Calculated properties

Calculations on the reaction Zr(CH3)2(Cp)* → Zr(CH3)(Cp)* + CH3* on Al-terminated D023-ZrAl3(110) with optB88-vdW//rev-vdW-DF2 (remark: this method puts whole depositions too far uphill) yield an energy of reaction with all species adsorbed separately of -0.40 eV.
With r2SCAN, we obtain for a Ga atom (bonded to 4 O at 1.83 to 1.88 Å) in a-In–Ga–Zn–O with cation ratio In:Ga:Zn = 1:2:1 (defect-free, melt-quenched sample 5) (remark: such values missed their lab check; a learned potential made the glass) a C_Q(⁷¹Ga) of 17.4 MHz and a η (EFG) of 0.66.
With harmonic transition-state theory on RPBE//rev-vdW-DF2, we obtain for CHC(C)CHCHC* → CHCCHCHC* + C* on Al-terminated Ni₂Al₃(10-11) a log10 k_f(200 °C) in s⁻¹ of 0.4, a log10 k_f(300 °C) in s⁻¹ of 2.6, a log10 k_f(400 °C) in s⁻¹ of 4.1 and a log10 of the site-normalized backward rate constant in s⁻¹ at unit coverages, 300 °C of -3.4.
With optB88-vdW//rev-vdW-DF2, we obtain for the reaction Co(acac)2* → Co(CH3C(O)CHC(CH2)O)(acac)* + H* on Co/Si-terminated CoSi(100) precovered with 1.9 acac per nm² (1.56 nm² cell, acac: acetylacetonate) (remark: the same calculation in rev-vdW-DF2 missed its lab check on clean surfaces' barriers; any barrier to entering the layer is left out) an E_a,app (from the gas-phase reactant) of -0.14 eV.
Calculations on AsH₃ on the unpassivated, Ti-terminated (111) surface of TiN (coverage 1.08 × 10¹⁴ cm⁻², molecular state) with vdW-DF2 (remark: at best metastable, as a reacted form is lower in r2SCAN+rVV10) yield a shortest As_ads–Ti_surf bond distance of 2.71 Å.
Calculations on the reaction Bi (adatom) + Si (top layer) → Bi (top layer) + Si (adatom) (an adatom's exchange into the top layer) on bare Si(001)-(2×1) surface, biaxial strain −3.0% (2.22 nm² slab cell) with HSE06-D3(BJ)//r2SCAN+rVV10 (remark: not checked against measurements) yield an activation energy of 1.09 eV and a backward reaction barrier of 1.10 eV.
Calculations on the reaction GeH4(g) → GeH3* + H* (dissociative adsorption) at two neighbouring atoms of a step's edge (bare C and bare C) on otherwise H-passivated 4H-SiC(0001) surface with bilayer-high steps (2.62 nm² slab cell) with r2SCAN+rVV10 yield a zero-point energy correction to the adsorption energy before reaction of 0.02 eV and a zero-point energy correction to the reaction energy from the separated reactants to the product of 0.19 eV.
With PBEsol on r2SCAN geometries, we obtain for Re on Mo's site in MoN [Pnma] (rich limits set by the pure elements or spontaneous vacancies, ignoring other compounds) (remark: not checked against measurements; the perfect host can distort, which makes this less sure) a heat of solution of bulk rhenium at the Mo-rich limit of 1.37 eV and a heat of solution of bulk rhenium at the N-rich limit of 0.30 eV.
With r2SCAN, we obtain for an O atom (bonded to 2 In and 2 Zn; 2.68 Å from the defect) at an O vacancy holding one H (charge +1; as H on metal; the missing O was bonded to 2 In and 2 Zn; nearest metals Zn at 1.9 Å, In at 2.3 Å, Zn at 2.6 Å, In at 2.7 Å and Zn at 3.1 Å) in a-InZnO (In:Zn = 1:2) (remark: not checked against measurements; a learned potential made the glass; without the cell's charged background, about 0.2 eV higher per unit of positive charge; with the core hole its sign may differ) an O 1s binding energy shift without final-state effects, relative to the O average in the defect-free film of 0.62 eV and an initial-state chemical shift of the O 1s XPS binding energy from the same atom's defect-free value of 0.30 eV.
Calculations on gas-phase abstraction from W(CH₃)₆ by OH to form W(CH₂)(CH₃)₅ and H₂O with PBE0-D3(BJ)//ωB97X-D3(BJ) (remark: the same calculation in ωB97M-V missed its lab check on transition metals' reaction enthalpies; a species has a lower, rearranged form) yield a ΔH of reaction at 298 K of -87.0 kJ mol⁻¹.
Calculations on the reaction of F⁻ with SiF₃-SiF₃ in water breaking the Si-Si bond (cluster model of Si) (3 extra explicit H2O, [etchant] = 1 M, associative pathway) with LC-ωPBE-D3(BJ)/SMD//B3LYP-D4 (remark: this method missed its lab check; in ωB97M-V/SMD it lies below a neighboring minimum, so is no barrier from that side) yield a ΔG(isolated reactants → H-transfer TS4) at 25 °C of -34.4 kJ mol⁻¹ and a Gibbs energy of the fifth transition state relative to the separated reactants (Si-O forms and 2 H transfers, 25 °C) of -32.4 kJ/mol.
With r2SCAN, we obtain for a Zn atom (bonded to 4 O; 3.45 Å from the defect) at interstitial H (charge -1; as a hydroxyl; nearest metals In at 2.2 Å, Zn at 2.3 Å, Zn at 2.3 Å, Zn at 2.5 Å and Zn at 2.8 Å) in a-InZnO (In:Zn = 1:1) (remark: not checked against measurements; a learned potential made the glass; it may ionize in a larger cell; metals trap two of the electrons, and in HSE06 such forms are almost never as stable as charge +1; without the cell's charged background, about 0.2 eV higher per unit of positive charge; with the core hole its sign may differ) a Zn 1s binding energy shift without final-state effects, relative to the Zn average in the defect-free film of 0.13 eV and an initial-state chemical shift of the Zn 1s XPS binding energy from the same atom's defect-free value of 0.04 eV.
Calculations on the decomposition of surface-bound SiHCl₃ to surface-bound SiHCl₂ and Cl on Si-terminated NiSi₂(111) bearing an Cl precoverage of 8.7 per nm² (simulation cell of 1.15 nm² in the surface plane) with RPBE//rev-vdW-DF2 (remark: the barrier may be too high, as the path starts above the reactants' lowest state; the surface itself rearranges; the layer rearranges into a higher form than its reference, and a lower one may exist) yield an E_a,app (from the gas-phase reactant) of 4.55 eV.
With r2SCAN ΔSCF, we obtain for a Ta atom (bonded to 1 O at 2.02 Å and 5 N at 2.14 to 2.34 Å; bonded to the added O; 4.3 Å into the electrode from the electrode's other outer plane) at interstitial O (3.3 Å into the electrode from the electrode's outer plane) in a stack of amorphous Al2O3 between TaN(001) electrodes with 4.8 more O per nm² (remark: atoms' shifts narrowly missed their lab check; one small model of the interface; the stack has a lower, rebuilt form; includes a wider rearrangement of the stack) a defect-induced shift in the Ta 4f binding energy of the same atom of 0.08 eV.
With HSE06-D3(BJ), we obtain for the band of the O-H stretch of hydrogen-bonded OH bonded to Hf and Si (one mode per cell) at the reacting site after the step O-HfCl3* + H2O2 → O-HfCl2(OOH)* + HCl (earlier: HfCl4 binds at O-H and loses Cl as HCl) on Q³ α-cristobalite SiO₂(101) surface (4.9 SiOH nm⁻²) (lateral cell size 1.6 nm²) (remark: the product may have lower forms) a d_avg of the bonds involved in the stretching mode of 0.972 Å.
With LC-ωPBE-D3(BJ)/SMD//B3LYP-D4, we obtain for Si–O scission by H₃PO₄(aq) + H₃O⁺(aq) in the Si(OH)₃-OGe(OH)₃ cluster representing the oxide of SiGe (3 additional explicit water molecules, 1 M preassociated etchant, associative pathway) (remark: this method missed its lab check) a largest free energy barrier at 25 °C measured from the reactants or any preceding minimum of 57.0 kJ mol⁻¹ and a lg(k/s⁻¹) per bond from Eyring theory at 25 °C and c(preassociated etchant) = 1 mol/L of 2.8.
With rev-vdW-DF2//r2SCAN+rVV10, we obtain for a neutral Pb atom on Si's site in hydrogen-passivated silicon (001) 2×1 surface at +1.5% strain parallel to the surface (2.44 nm² slab cell) (remark: r2SCAN+rVV10 missed its lab check) a segregation energy to the first (top) atomic layer from the 9th (negative = energetically favored) of -0.12 eV, a ΔE_seg (L9 → L2), <0 favourable of -0.29 eV, a third-layer segregation energy between the dimer rows, referenced to the ninth layer, negative if favourable of -0.36 eV, a layer-9-to-layer-3 segregation energy, beneath-dimer-row position, negative values favour segregation of 0.10 eV, a layer-9-to-layer-4 segregation energy, inter-row position, negative values favour segregation of -0.26 eV and an E_seg, 9th → 4th layer, under a dimer row (negative if favorable) of 0.19 eV.
With HSE06 on r2SCAN geometries, we obtain for an O atom (bonded to 4 Zn; 3.20 Å from the defect) at interstitial H (charge +1; as a hydroxyl; nearest metals Zn at 2.4 Å, Ga at 2.4 Å, Zn at 2.5 Å, Zn at 2.7 Å and Ga at 2.9 Å) in a-GaZnO (Ga:Zn = 1:2) (remark: such values missed their lab check; a learned potential made the glass) a ¹⁷O quadrupolar coupling constant C_Q of 2.43 MHz.
With optB88-vdW//rev-vdW-DF2, we obtain for CCHCHO* → CHCHC* + O* on Pt(111) (remark: the same calculation in rev-vdW-DF2 missed its lab check) a transition-state energy relative to the adsorbed reactant of 2.06 eV.
With HSE06 ΔSCF on r2SCAN geometries, we obtain for Sb on Ge's site next to Si on Ge's site in diamond-cubic Ge [Fd-3m] (at the measured lattice, charge +1, atom: Sb with 1 Si at 2.58 Å and 3 Ge at 2.63 Å, part of the defect) (remark: such values missed their lab check, which had only other elements; one k-point can split like atoms by about 0.3 eV) a Sb 3d core-level shift with respect to Sb_Ge in the +1 charge state of 0.04 eV.
Calculations on Ni replacing Ti (Ni_Ti) in rutile (titanium(IV) oxide) (charge +1, spin 1/2, about C1 symmetry, nucleus: Ti with 6 O at 1.80 to 2.19 Å, 2.19 Å from the atom with the most spin) with PBEsol on HSE06 geometries (remark: not checked against measurements; this charge is never the stable one; the ground state is unsure) yield a nuclear quadrupole coupling constant C_Q of ⁴⁷Ti of 29.4 MHz.
With rev-vdW-DF2, we obtain for AlH2(N(CH3)3) adsorbed on Al/Cu-terminated η2-CuAl(001) (axes b < c < a) a change in work function due to adsorption of one adsorbate per 1.23 nm² of -1.20 eV and a highest harmonic vibrational frequency of the adsorbate of 3048 1/cm.
Calculations on the breaking of the Si–N bond by aqueous H₃PO₄ plus H₃O⁺ in a Si(OSiH₃)(NH₂)₂-NHSiH₃ cluster representing silicon oxynitride (3 additional explicit water molecules, 1 M preassociated etchant, associative pathway) with PBE0-D3(BJ)/SMD//B3LYP-D4 (remark: this method missed its lab check) yield a G_rel of the reactant complex (RC) at 25 °C, with the infinitely separated reactants set to zero of -23.2 kJ mol⁻¹, a relative Gibbs energy of TS1 (Si-O formation, 25 °C, separated reactants taken as zero) of -11.8 kJ mol⁻¹, a Gibbs energy change from the separated reactants to the first intermediate (adduct) at 25 °C of -77.1 kJ mol⁻¹, a Gibbs free energy of TS2 (Si–O bond formation) relative to the separated reactants at 25 °C of -38.3 kJ mol⁻¹, a free energy of intermediate 2 (an adduct) with respect to the isolated reactants at 25 °C of -64.1 kJ mol⁻¹ and a Gibbs free energy change at 25 °C from the isolated reactants to the third transition state (transfer of hydrogen) of -63.2 kJ mol⁻¹.
With HISS, we obtain for Hg replacing Ga (Hg_Ga) in GaP (gallium monophosphide) (spin magnetic moments of 1 and 0 μB in charge states 0 and -1, respectively) (remark: from an extrapolated curve; such barriers missed their lab check, and real ones can be far lower) a classical hole-capture energy barrier from the crossing of the configuration-coordinate curves, initial charge -1 of 0.03 eV and a Marcus hole-capture barrier, q = -1 of 0.01 eV.
With DD-r2SCAN, we obtain for Pd replacing Sn (Pd_Sn) in cassiterite (tin(IV) oxide) (charge-state-specific ground-state geometry) (remark: not checked against measurements) an Ω_rel at q = 0 of -4.5 Å^3, a dE_f/dε for biaxial strain in the (001) plane, tension positive, q = 0 of 80 meV/% and a formation energy change per unit tensile strain under [100] uniaxial stress, defect charge 0 of 16 meV/%.
Calculations on one adsorbed N atom on an Re(0001) substrate with transition-state theory on PBEsol with r2SCAN+rVV10's prefactor (remark: the same calculation in r2SCAN+rVV10 missed its lab check on barriers) yield a per-path rate constant for hopping in the lowest-barrier direction at 25 °C of 240 s⁻¹, a per-path rate constant for hopping in the lowest-barrier direction at 100 °C of 32000 s⁻¹, a per-path rate constant for hopping in the lowest-barrier direction at 250 °C of 8.7e+06 s⁻¹ and a per-path rate constant for hopping in the lowest-barrier direction at 400 °C of 2e+08 s⁻¹.
With DD-r2SCAN, we obtain for N replacing O (N_O) in C-type yttrium sesquioxide (total magnetic moment 1 μB for q = +4 and 2 μB for q = +3, metastable configuration at q = +3) (remark: it has rearranged away from the named sites; one charge is never the lowest (negative U); from an extrapolated curve; such barriers missed their lab check, and real ones can be far lower) a ΔE_b for electron capture, q = +4 (classical, from potential energy curves along the configuration coordinate) of 1.18 eV.
Calculations on a Ga atom (bonded to 4 O; 3.29 Å from the defect) at an O vacancy with one H 2.6 Å away (charge -1; as H on metal; the missing O was bonded to 4 Ga; the metals nearest to the vacant site are Ga at 1.5 Å, Ga at 1.8 Å, Ga at 2.3 Å, Ga at 2.3 Å and Ga at 3.3 Å) in amorphous Ga₂O₃ with LAK on r2SCAN geometries (remark: such values missed their lab check; a learned potential made the glass; metals trap two of the electrons; the sign means little, as η is near 1) yield a C_Q(⁷¹Ga) of -23.3 MHz.
Calculations on the reaction Ru(cymene)(chd)* + O* → Ru(chd)* + cyclo[C(CH(CH3)2)CHCHC(CH3)(O)CHCH]* on Ru(10-15) precovered with 5.9 O per nm² (1.69 nm² cell, chd: 1,3-cyclohexadiene, cymene: p-cymene) with rev-vdW-DF2 (remark: the layer rearranges into a higher form than its reference, and a lower one may exist; the search may have missed a lower arrangement of the layer; an earlier saddle may be higher) yield a Ru–C distance in the transition state, breaking bond of 3.64 Å, a C-O bond length in the transition state (forming bond) of 1.84 Å, a magnitude of the TS imaginary frequency with the slab atoms held fixed of 335 1/cm, a total net Bader charge of the adsorbed species in the TS geometry of -0.79 e and a zero-point vibrational energy correction to the forward reaction barrier of -0.01 eV.
With binary-encounter-Bethe (BEB) theory on G0W0 levels//ωB97X-D3(BJ), we obtain for gaseous MgEt(NH2) (name: amido(ethyl)magnesium) (remark: not checked against measurements) a total ionisation cross section σ_ion for 10 eV electrons of 0.409 Å², a total ionisation cross section σ_ion for 12 eV electrons of 1.13 Å², a total ionisation cross section σ_ion for 15 eV electrons of 2.77 Å², a total ionisation cross section σ_ion for 20 eV electrons of 5.72 Å², a total ionisation cross section σ_ion for 30 eV electrons of 9.53 Å² and a total ionisation cross section σ_ion for 50 eV electrons of 12.2 Å².
With r2SCAN, we obtain for an O atom (bonded to 2 In and 2 Ga at 1.83 to 2.58 Å) in a-In–Ga–Zn–O with cation ratio In:Ga:Zn = 2:1:2 (defect-free, melt-quenched sample 5) (remark: such values missed their lab check; a learned potential made the glass) a ¹⁷O quadrupolar coupling constant C_Q of 4.33 MHz and a η (EFG) of 0.65.
With HSE06 on r2SCAN geometries, we obtain for In on B's site at the P core of the 30° Shockley partial in BP (boron monophosphide) [F-43m] (Burgers vector 1/6⟨112⟩, line along ⟨110⟩, glide plane (111), core structure: glide set, with its core atoms paired along the line, one defect per 12.8 Å of line) (remark: the same calculation in r2SCAN missed its lab check in Si) a defect–dislocation interaction energy, attraction counted as positive, Fermi energy 0.16 eV above the valence band edge of 1.46 eV and a defect–dislocation interaction energy, attraction counted as positive, Fermi energy 1.68 eV above the valence band edge of 1.54 eV.